Computed values

According to PBEsol, NbCoGe(001) (space group No. 62) (3.5 Å film) has a vacuum work function of 4.18 eV.
According to HSE06, Pt4AgZn5(101) (space group No. 123) (8.4 Å film) has a vacuum work function of 4.33 eV.
At the HSE06 level, a (10-10) film of HfZr2C3 (about 11 Å thick ({211} on the underlying cubic axes)) shows a vacuum work function of 3.54 eV.
At the LDA level, Ag3Al4(11-20) (space group No. 166) (7.4 Å film) shows a vacuum work function of 4.26 eV.
At the WC level, CaAuZn3(100) (space group No. 107) (6.1 Å film) (remark: doubtful) shows a vacuum work function of 3.04 eV.
At the TM level, a 2D sheet of TaV3Te8 (space group No. 166) (2 layers) shows a vacuum work function of 4.75 eV.
According to HSE06, MgPd5Al4(110) (space group No. 123) (4.3 Å film) has a vacuum work function of 4.57 eV.
According to PBEsol, Ta8V(110) (space group No. 139) (13.8 Å film) has a vacuum work function of 4.84 eV.
According to PBEsol, FeB-type ZrGe(110) (6.8 Å film) has a vacuum work function of 3.71 eV.
At the PBEsol level, V8W(101) (space group No. 139) (11.3 Å film) shows a vacuum work function of 3.96 eV.
According to BEEF-vdW, LaAuZn2Si(100) (space group No. 44) (12.7 Å film) has a vacuum work function of 3.99 eV.
According to LDA, Fe2PdNi6(001) (space group No. 12) (14.3 Å film) has a vacuum work function of 4.50 eV.
According to PBEsol, gamma′-Ni3Al(311) (6.4 Å film) has a vacuum work function of 4.59 eV.
According to BEEF-vdW, SrLaPt2As2(11-20) (space group No. 164) (4.3 Å film) has a vacuum work function of 3.77 eV.
At the r2SCAN+rVV10 level, PbSe(10-10) (space group No. 194) (3.6 Å film) shows a vacuum work function of 4.39 eV.
At the HSE12s level, Au2GeBi2(001) (space group No. 2) (9.0 Å film) (remark: doubtful) shows a vacuum work function of 4.02 eV.
According to r2SCAN, ZrRuRhGa(110) (space group No. 216) (11.0 Å film) has a vacuum work function of 4.15 eV.
According to r2SCAN, UCu2P2(11-20) (space group No. 164) (3.8 Å film) has a vacuum work function of 3.95 eV.
According to r2SCAN+SOC, the (100) surface of BaScAu (space group P4/nmm) (12.0 Å film) has a vacuum work function of 2.51 eV.
According to TM, the (110) surface of Cs2Ni3Te4 (space group Fmmm) (5.7 Å film) has a vacuum work function of 2.80 eV.
According to OFR2, MgYNiCu(110) (space group No. 216) (11.4 Å film) has a vacuum work function of 3.22 eV.
According to HSE03, the (11-20) surface of BaSrPdAl (space group R3m) (11.0 Å film) has a vacuum work function of 2.71 eV.
According to r2SCAN+SOC, CaMgIn(001) (space group No. 62) (13.1 Å film) has a vacuum work function of 3.17 eV.
At the PBEsol level, PdGeBi(100) (space group No. 12) (4.4 Å film) shows a vacuum work function of 4.01 eV.